{"formula": "MgAg2Zn", "sg": "Fm-3m", "xc": "r2SCAN meta-GGA", "net magnetic moment [μB/atom]": 0.0}
{"formula": "SmFe2B2", "sg": "Fddd", "xc": "r2SCAN meta-GGA", "remark": "4f moments left out", "net magnetic moment [μB/atom]": 0.0}
{"formula": "CaPd5", "sg": "P6/mmm", "xc": "r2SCAN meta-GGA", "net magnetic moment [μB/atom]": 0.0}
{"formula": "In(TeO₃)Cl", "sg": "P2₁/c, no. 14", "xc": "HSE06+D3", "net magnetic moment [μB/atom]": 0.0}
{"formula": "Cs₃CaCl₅ (cesium calcium chloride)", "sg": "I4/mcm, no. 140", "xc": "r2SCAN meta-GGA", "net magnetic moment [μB/atom]": 0.0}
{"formula": "CuHg₂AlTe₄ (copper mercury aluminum telluride)", "sg": "I-42m, no. 121", "xc": "r2SCAN+rVV10", "net magnetic moment [μB/atom]": 0.0}
{"formula": "LuAP", "sg": "P6₃/mmc, no. 194", "xc": "r2SCAN+rVV10", "net magnetic moment [μB/atom]": 0.0}
{"formula": "Rb₃TlNb₄N₈ (rubidium thallium niobium nitride)", "sg": "P2₁2₁2₁, no. 19", "xc": "r2SCAN meta-GGA", "net magnetic moment [μB/atom]": 0.0}
{"formula": "ZrGa₂Al intermetallic", "sg": "I-4m2, no. 119", "xc": "r2SCAN meta-GGA", "net magnetic moment [μB/atom]": 0.0}
{"formula": "YPt3B", "sg": "P4mm", "xc": "r2SCAN meta-GGA", "net magnetic moment [μB/atom]": 0.0}
{"formula": "TlInBr₄Cl₂", "sg": "C2, no. 5", "xc": "r2SCAN+rVV10", "net magnetic moment [μB/atom]": 0.0}
{"formula": "CsIr2Sb2", "sg": "I4/mmm", "xc": "r2SCAN+rVV10", "net magnetic moment [μB/atom]": 0.0}